{"formula": "the reaction IrCp(CO)* → Ir(Cp)* + CO* on Ir(111)", "xc": "harmonic transition-state theory on optB88-vdW//rev-vdW-DF2", "remark": "the same calculation in rev-vdW-DF2 missed its lab check on barriers", "log10(k_1/s⁻¹), forward step, T = 200 °C": 12.1, "log10(k_1/s⁻¹), forward step, T = 300 °C": 12.2, "log10(k_1/s⁻¹), forward step, T = 400 °C": 12.3, "log10 of the reverse rate constant in s⁻¹ at 300 °C, per site at unit coverages": 8.0}
{"formula": "the gas-phase dissociation CF3CH=CF2 → CF3CCF2 + H", "case": "parent molecule: 1,1,3,3,3-pentafluoropropene", "xc": "B2GP-PLYP-D3(BJ)//ωB97X-D3(BJ)", "remark": "not checked against measurements", "0 K bond dissociation energy [eV]": 5.02}
{"formula": "amorphous SiO2 with one OH group per six Si atoms (Si36O75H6 model)", "case": "reaction Si-OH + H2 → Si-H + H2O of one molecule with one Si-OH bond, mean over 3 typical bonds", "xc": "r2SCAN+rVV10", "remark": "this method missed its lab check on reaction energies; the glass is a bond-switching model", "ΔE_r (free gas + empty glass → reacted glass + free gaseous byproduct, < 0 if favorable) [eV]": 1.22}
{"formula": "the gas-phase abstraction TiBr4 + H → TiBr3 + HBr", "xc": "ωB97X-D3(BJ)", "entropy of the doublet transition state relative to the separated reactants at 298 K and 1 bar [J/(mol K)]": -68.2, "ZPE(TS) − ΣZPE(isolated reactants) for the doublet path [kJ/mol]": 2.1}
{"formula": "a-InGaO (In:Ga = 1:1)", "case": "In atom (bonded to 6 O; to 5 O without the defect; 3.90 Å from the defect) at an O vacancy holding one H (charge -1; as H on metal; the missing O was bonded to 1 In and 2 Ga; nearest metals In at 1.5 Å, Ga at 1.7 Å, Ga at 2.7 Å, Ga at 3.5 Å and In at 3.7 Å)", "xc": "HSE06 on r2SCAN geometries", "remark": "such values missed their lab check, which had only other elements; a learned potential made the glass; metals trap two of the electrons, and in HSE06 such forms are almost never as stable as charge +1", "¹¹⁵In quadrupolar coupling constant C_Q [MHz]": 254}
{"formula": "sapphire (aluminum oxide)", "case": "native aluminum interstitial (Al_i), charge +2, spin 1/2, about C3 symmetry, nucleus: O with 4 Al at 1.85 to 1.97 Å, 4.34 Å from the atom with the most spin, mean of 3 alike", "xc": "HSE06", "remark": "this charge is never the stable one", "¹⁷O Fermi contact term [MHz]": -6.90, "¹⁷O anisotropic hfi parameter (A∥ − a)/2 [MHz]": -0.66, "C_Q(¹⁷O) [MHz]": 2.20, "asymmetry parameter η": 0.75, "site spin magnetisation (Voronoi-cell integration) [electrons]": 0.005, "spin-up minus spin-down s occupation in the atom's PAW sphere [electrons]": 0.001}
{"formula": "paired Sc_Al and V_N at the 180° DW on (10-10) in wz-AlN", "case": "the zigzag inversion boundary IDB*, charge +1, defect at (0.333, 0.667, 0) and (-0.333, 0.333, 0) of the non-polar parent's cell, one defect per 93 Å² of wall", "xc": "r2SCAN on r2SCAN+rVV10 geometries", "remark": "not checked against measurements; uncorrected for its images' field, which can attract the wall", "energy of attraction between the defect and the domain wall (negative if they repel) [eV]": 0.302, "magnitude of ΔE between the domains on either side of the wall [eV]": 0.000}
{"formula": "α-cristobalite SiO2(101) with 4.9 single silanols per nm²", "case": "reaction O-SiPh(OMe)2* + H2O → O-Si(OH)(OMe)2* + C6H6 (co-reactant's ligand exchange; following O-H* + SiPh(OMe)3 → O-SiPh(OMe)2* + MeOH; the grafted Si is bonded to one O of the surface), 1.63 nm² cell", "xc": "r2SCAN+rVV10", "change in activation energy on including ZPE, with the adsorbed state as the initial state [eV]": -0.14, "difference in zero-point energy between the transition state and the separated reactants [eV]": -0.02, "zero-point energy correction to the adsorption energy before reaction [eV]": 0.12, "change in zero-point energy from the separated reactants to the separated products [eV]": 0.07}
{"formula": "Mg_5/graphene", "case": "unreacted with the surface", "xc": "r2SCAN+rVV10", "remark": "this method missed its lab check; a larger cell may hold a lower, longer shape", "energy of the heaped or upright form less the flat-lying form [eV]": -0.64}
{"formula": "am-InGaZnO4", "case": "O atom (bonded to 1 In, 1 Ga and 1 Zn; to 1 In, 1 Ga and 2 Zn without the defect; 2.64 Å from the defect) at an O vacancy (charge +2; the missing O was bonded to 2 Ga and 1 Zn; nearest metals Ga at 2.1 Å, Zn at 2.2 Å, Ga at 2.6 Å, Zn at 3.0 Å and In at 3.2 Å)", "xc": "HSE06 on r2SCAN geometries", "remark": "such values missed their lab check; a learned potential made the glass", "¹⁷O quadrupolar coupling constant C_Q [MHz]": 3.57}
{"formula": "a-Si3N4 with coverages of 4.3 nm⁻² for F and 4.3 nm⁻² for NH", "case": "etch step (*N)SiF3 + H2O(g) → *NH + SiF3(OH)(g) (H2O breaking the last Si-N back bond; once the site has reacted with 2 HF), at the Si that starts bonded to F at 1.57, F at 1.57, F at 1.58 and N at 1.68 Å, whose 1.68 Å bond breaks, 1.16 nm² cell", "xc": "RPBE//r2SCAN+rVV10", "remark": "r2SCAN+rVV10 missed its lab check on barriers; a higher saddle may lie on the way; its edge-sharing tetrahedra may be unusually reactive; one patch of a glass that a learned potential made; one site of one small amorphous model; the reference surface relaxed to a lower form; the surface is metastable, as it has a lower form", "E_act (adsorbed reactants → TS) [eV]": 1.29, "saddle-point energy relative to the separated-reactant asymptote [eV]": 1.08, "activation energy of the reverse reaction starting from the adsorbed products [eV]": 1.37}
{"formula": "aqueous-phase oxidation by the HO2⁻ anion of the Si-Si bond in Si(OH)2-Si on a silicon (100) surface modeled by an edge of a ten-atom silicon cage with H termination", "case": "3 further explicit waters, etchant at 1 mol/L, multistep oxidation", "xc": "PBE0-D3(BJ)/SMD//B3LYP-D4", "remark": "this method missed its lab check", "ΔG of the reactant complex vs. separated reactants (25 °C) [kJ/mol]": -22.4, "ΔG‡(TS1) vs. separated reactants (Si–O formation, 25 °C) [kJ/mol]": 19.4, "free energy of the adduct intermediate relative to the isolated reactants at 25 °C [kJ/mol]": 6.9, "Gibbs free energy change from the separate reactants to transition state 2 (Si–O bond formation, Si–Si and O–O bond rupture, H transfer) at 25 °C [kJ/mol]": 3.2, "Gibbs free energy of the product complex relative to the separated reactants at 25 °C [kJ/mol]": -513.4}
{"formula": "aqueous conversion of [Ti(C6H4NO2)(OH)3(H2O)] (distorted octahedral, singlet, ligand bound by 1 carboxyl O and 1 ring N) to [Ti(C6H4NO2)(OH)3] (trigonal bipyramidal, singlet, ligand bound by 1 carboxyl O and 1 ring N)", "case": "balanced by liquid water; ligand, in any protonation state: picolinate", "xc": "PBE0-D3(BJ)/SMD//B3LYP-D4 with no outer waters", "remark": "not checked against measurements", "ΔG° at 25 °C [kJ/mol]": 1.0}
{"formula": "AlN with dual cation substitution by Zn (6.25%) and W (2.08%) in the layered-hexagonal (h-BN-type) phase, layers held planar", "case": "stress-free, one quasi-random Al44Zn3WN48 cell", "xc": "r2SCAN", "remark": "not checked against measurements", "cell length a [Å]": 3.303, "lattice constant c [Å]": 4.195}
{"formula": "pristine Mo(110) surface", "case": "reaction F* + H* → HF (ligand's removal by adsorbed hydrogen; following HF → F* + H*), 1.12 nm² cell", "xc": "transition-state theory on rev-vdW-DF2//r2SCAN+rVV10", "remark": "not checked against measurements; the products lie above the transition state", "common logarithm of the reaction rate constant over the barrier (s⁻¹) at T = 100 °C": -9.8, "common logarithm of the reaction rate constant over the barrier (s⁻¹) at T = 200 °C": -4.8, "common logarithm of the reaction rate constant over the barrier (s⁻¹) at T = 300 °C": -1.5, "common logarithm of the reaction rate constant over the barrier (s⁻¹) at T = 400 °C": 0.8}
{"formula": "quartz-type germania", "case": "missing germanium atom (VGe), charge -3, spin 1/2, about C1 symmetry, nucleus: O with 2 Ge at 1.74 to 1.91 Å, part of the defect, 3.72 Å from the atom with the most spin", "xc": "HSE06", "remark": "this charge is never the stable one", "¹⁷O Fermi contact term [MHz]": -0.01, "¹⁷O anisotropic hfi parameter (A∥ − a)/2 [MHz]": -0.23, "C_Q(¹⁷O) [MHz]": -5.99, "asymmetry parameter η": 0.82, "site spin magnetisation (Voronoi-cell integration) [electrons]": 0.000}
{"formula": "AlFI2 adsorbed on NiAl(110) exposing both Al and Ni atoms", "xc": "rev-vdW-DF2", "remark": "a bond is so stretched that an adsorbate may be little more than its pieces; some starts fell apart, so it may be short-lived", "d(Al_ads–Ni_surf), shortest [Å]": 2.30, "shortest bond from adsorbate Al to surface Al [Å]": 2.76, "d(F_ads–Al_surf), shortest [Å]": 1.97, "d(I_ads–Ni_surf), shortest [Å]": 2.67, "d(I_ads–Al_surf), shortest [Å]": 2.94, "intra-adsorbate Al–F bond length [Å]": 1.80}
{"formula": "gaseous WH2Cl3⁻", "case": "triplet, anion of: trichlorodihydridotungsten", "xc": "ωB97X-D3(BJ)", "zero-point energy E_ZP [eV]": 0.459, "harmonic frequency of the softest vibrational mode [cm^-1]": 60, "highest ν_harm [cm^-1]": 2031}
{"formula": "HF attack on a SiH2F-GeH3 cluster representing SiGe with Si–Ge bond rupture in aqueous medium", "case": "3 further explicit waters, etchant at 1 mol/L, associative path", "xc": "LC-ωPBE-D3(BJ)/SMD//B3LYP-D4", "remark": "this method missed its lab check; the change with temperature is unreliable; ωB97M-V's barriers for Ge and SiGe are far above those from measured etch rates", "log10 of the reaction rate per bond in 1/s from the Eyring equation at 80 °C with 1 M etchant": -1.2}
{"formula": "second reaction intermediate for cleavage of the Si–N bond in Si(NH2)3-NHSiH3 (silicon nitride cluster model) by HF2⁻ in aqueous solution", "case": "3 further explicit waters, etchant at 1 mol/L, associative path; at this point: adduct", "xc": "B3LYP-D4/C-PCM", "Si–N distance to the leaving group [Å]": 1.850, "Si-F bond length (entering group) [Å]": 1.723, "angle between the newly bound group and the leaving group at the reaction center [deg]": 90}
{"formula": "Al(CH3CH(CH2)CH3)Br2* → Al(CH3CH(CH2)CH3)Br* + Br* on the Al-terminated Al3Ta(110) surface", "xc": "harmonic transition-state theory on rev-vdW-DF2", "remark": "this method missed its lab check on barriers", "log10(k_1/s⁻¹), forward step, T = 200 °C": 8.9, "log10(k_1/s⁻¹), forward step, T = 300 °C": 9.5, "log10(k_1/s⁻¹), forward step, T = 400 °C": 10.0, "log10 of the reverse rate constant in s⁻¹ at 300 °C, per site at unit coverages": 11.9, "log10 of the reactive sticking probability at 300 °C": 0.0}
{"formula": "H in place of one Al atom 4.7 Å below the Al-terminated θ-CuAl2(001) surface", "case": "H sits at the side of the vacancy, whose formation is included", "xc": "rev-vdW-DF2", "remark": "this method missed its lab check on pure metals", "substitution energy (H taken from gaseous ½ H2, Al returned to solid Al) [eV]": 1.33}
{"formula": "the reaction Co(CH3CH(CH2)NC(CH3)NCH(CH3)CH3)(iPr-amd)* → Co(iPr-amd)* + CH3CH(CH2)NC(CH3)NCH(CH3)CH3* on Al/Co-terminated CoAl(110)", "case": "iPr-amd: N,N'-diisopropylacetamidinate", "xc": "rev-vdW-DF2", "remark": "this method missed its lab check; the program warned about an electronic state", "activation energy from the adsorbed reactant [eV]": 0.93}
{"formula": "surface reaction CHCCHCHC_ads → CCHCHC_ads + CH_ads over W(110)", "xc": "r2SCAN+rVV10//rev-vdW-DF2", "remark": "the same calculation in rev-vdW-DF2 missed its lab check", "activation energy from the adsorbed reactant [eV]": 0.94}